Calculated properties

Task: estimate the DFT (r2SCAN) result for Cu2TeS3 (Cc).
Answer: ε∞ (r2SCAN) 12.02